DFT results

r2SCAN predicts that CaF2 (P4/nmm) has a density of 3.40 g/cm^3, an energy above the convex hull of competing phases of 98 meV atom⁻¹ and a cohesion energy of 5.43 eV atom⁻¹. Measurements on CaF2 (Fm-3m) find a cohesive energy of 5.35 eV per atom. Measurements on CaF2 (fcc, Fm-3m) find a density of 3.181 g/cm³.
r2SCAN predicts that NiMoO3 (Cmcm) has a density of 6.81 g/cm^3, an energy above the convex hull of competing phases of 50 meV atom⁻¹ and a cohesion energy of 5.45 eV atom⁻¹.
r²SCAN+rVV10 predicts that the magnesium molybdenum fluoride MgMoF$_8$ (P2$_1$) has a density of 3.38 g/cm^3, an energy above the convex hull of competing phases of 38 meV atom⁻¹ and a cohesion energy of 4.51 eV atom⁻¹.
r²SCAN+rVV10 gives the manganese ruthenium selenide MnRu$_2$Se$_5$ (Cmc2$_1$) a density of 7.33 g/cm^3, an energy above the convex hull of competing phases of 202 meV atom⁻¹ and a cohesion energy of 4.24 eV atom⁻¹.
r²SCAN+rVV10 gives the indium bismuth selenide In$_5$BiSe (P$\bar{3}$m1) a density of 6.87 g/cm^3, a cohesion energy of 2.76 eV atom⁻¹ and a DOS at E$_F$ of 0.354 per eV per atom.
r2SCAN gives the barium vanadium carbide BaVC (P4/nmm) a density of 4.08 g/cm^3, an energy above the convex hull of competing phases of 68 meV atom⁻¹, a cohesion energy of 5.12 eV atom⁻¹ and a DOS at E$_F$ of 0.46 per eV per atom.
r2SCAN predicts that RbKBa$_5$MgFe$_4$W$_2$O$_{19}$ (P6$_3$mc) has a density of 5.74 g/cm^3, an energy above the convex hull of competing phases of 20 meV atom⁻¹ and a cohesion energy of 5.60 eV atom⁻¹.
r2SCAN gives the magnesium vanadium nitride MgV$_3$N$_4$ (P6$_3$/mmc) a density of 5.54 g/cm^3, an energy above the convex hull of competing phases of 53 meV atom⁻¹, a cohesion energy of 5.59 eV atom⁻¹ and a DOS at E$_F$ of 0.45 per eV per atom.
r²SCAN+rVV10 gives Ag$_2$Zn$_3$SiAs$_4$ (Pmma) a density of 6.10 g/cm^3, a cohesion energy of 2.97 eV atom⁻¹ and a DOS at E$_F$ of 0.134 per eV per atom.
r²SCAN+rVV10 predicts that the titanium ruthenium oxide TiRu$_2$O$_7$ (P4$_2$/mnm) has a density of 5.52 g/cm^3, an energy above the convex hull of competing phases of 41 meV atom⁻¹ and a cohesion energy of 5.55 eV atom⁻¹.
r2SCAN gives intermetallic ScRuGa$_2$ (Fm$\bar{3}$m) a density of 7.76 g/cm^3, a cohesion energy of 4.56 eV atom⁻¹ and a DOS at E$_F$ of 0.412 per eV per atom.
r²SCAN+rVV10 gives Rh$_2$GeS$_5$ (P$\bar{1}$) a density of 4.92 g/cm^3, an energy above the convex hull of competing phases of 31 meV atom⁻¹ and a cohesion energy of 4.41 eV atom⁻¹.
r2SCAN gives intermetallic ZrTi$_2$Nb (P6/mmm) a density of 6.05 g/cm^3, an energy above the convex hull of competing phases of 106 meV atom⁻¹, a cohesion energy of 5.27 eV atom⁻¹ and a DOS at E$_F$ of 1.01 per eV per atom.
r²SCAN+rVV10 gives intermetallic Ti$_3$InBi (P4/nmm) a density of 7.51 g/cm^3, a cohesion energy of 4.20 eV atom⁻¹ and a DOS at E$_F$ of 0.635 per eV per atom.
r2SCAN gives the strontium zinc oxide Sr$_4$ZnO$_5$ (Pca2$_1$) a density of 5.08 g/cm^3, an energy above the convex hull of competing phases of 26 meV atom⁻¹ and a cohesion energy of 4.97 eV atom⁻¹.
r2SCAN predicts that the cobalt germanide CoGe$_7$ (P$\bar{4}$3m) has a density of 5.36 g/cm^3, an energy above the convex hull of competing phases of 236 meV atom⁻¹, a cohesion energy of 3.77 eV atom⁻¹ and a DOS at E$_F$ of 0.15 per eV per atom.
r2SCAN predicts that the nickel boride NiB$_8$ (P$\bar{1}$) has a density of 3.60 g/cm^3, an energy above the convex hull of competing phases of 51 meV atom⁻¹, a cohesion energy of 6.02 eV atom⁻¹ and a DOS at E$_F$ of 0.09 per eV per atom.
PBEsol gives the lanthanum iron germanide La$_2$FeGe$_4$ (Amm2) a density of 6.98 g/cm^3 and a DOS at E$_F$ of 0.58 per eV per atom.
r²SCAN+U+rVV10 predicts that AlWO$_2$Cl$_4$ (C2/m) has a density of 4.28 g/cm^3 and an energy above the convex hull of competing phases of 66 meV atom⁻¹.
r2SCAN predicts that the magnesium beryllium oxide MgBe$_3$O$_4$ (P2$_1$) has a density of 3.06 g/cm^3, an energy above the convex hull of competing phases of 61 meV atom⁻¹ and a cohesion energy of 5.97 eV atom⁻¹.
r²SCAN+rVV10 gives the cesium strontium cadmium iodide Cs$_2$SrCdI$_6$ (P2$_1$/c) a density of 4.56 g/cm^3, an energy above the convex hull of competing phases of 29 meV atom⁻¹ and a cohesion energy of 2.86 eV atom⁻¹.
r2SCAN gives the calcium tin oxide Ca$_9$Sn$_3$O (P$\bar{3}$m1) a density of 3.36 g/cm^3, an energy above the convex hull of competing phases of 39 meV atom⁻¹ and a cohesion energy of 3.42 eV atom⁻¹.
r²SCAN+rVV10 predicts that Cu$_3$SiTe (P2$_1$3) has a density of 6.65 g/cm^3, an energy above the convex hull of competing phases of 207 meV atom⁻¹, a cohesion energy of 3.83 eV atom⁻¹ and a DOS at E$_F$ of 0.36 per eV per atom.
r²SCAN+rVV10 gives dirhodium trioxide (Pbcn) (without spin polarization) a density of 8.38 g/cm^3 and a cohesion energy of 4.98 eV atom⁻¹. Experiment gives Rh2O3 (II, orthorhombic Pbna, Pbcn) a density of 8.36 g/cm³ (298 K, X-ray density).
r²SCAN+U gives the titanium tungsten oxide TiW$_2$O$_6$ (P4$_2$/mnm) a density of 8.38 g/cm^3 and an energy above the convex hull of competing phases of 15 meV atom⁻¹.
r2SCAN predicts that Ti5B9C (Amm2) has a density of 4.60 g/cm^3, an energy above the convex hull of competing phases of 62 meV atom⁻¹, a cohesion energy of 6.79 eV atom⁻¹ and a DOS at E$_F$ of 0.21 per eV per atom.
r²SCAN+U predicts that CuCoInO4 (R3m) has a density of 6.23 g/cm^3 and a DOS at E$_F$ of 0.183 per eV per atom.
r²SCAN+rVV10 gives the potassium copper titanium oxide K$_2$CuTiO$_4$ (P$\bar{4}$n2) a density of 3.26 g/cm^3, an energy above the convex hull of competing phases of 131 meV atom⁻¹ and a cohesion energy of 4.87 eV atom⁻¹.
r²SCAN+rVV10 predicts that the niobium chromium phosphide NbCrP$_3$ (C2/m) has a density of 5.55 g/cm^3, an energy above the convex hull of competing phases of 78 meV atom⁻¹, a cohesion energy of 4.87 eV atom⁻¹ and a DOS at E$_F$ of 0.38 per eV per atom.
r2SCAN predicts that intermetallic Ta$_4$Mn$_5$CoAl$_2$ (Amm2) has a density of 10.88 g/cm^3, an energy above the convex hull of competing phases of 10 meV atom⁻¹, a cohesion energy of 5.21 eV atom⁻¹ and a DOS at E$_F$ of 0.57 per eV per atom.
r2SCAN predicts that Zr2SiO6 (P2/c) has a density of 4.72 g/cm^3, an energy above the convex hull of competing phases of 46 meV atom⁻¹ and a cohesion energy of 7.16 eV atom⁻¹.
r2SCAN predicts that MnSiO$_4$ (I4$_1$md) has a density of 4.80 g/cm^3, an energy above the convex hull of competing phases of 91 meV atom⁻¹ and a cohesion energy of 5.63 eV atom⁻¹.